Computed values

According to DFT (LDA), a sheet of Sb4SeS5 (remark: doubtful: the cell and its end members may not have kept one structure) has a mixing enthalpy ΔH_mix with respect to Sb2S3 and Sb2Se3 in the same 2D structure of 1.562 meV atom⁻¹.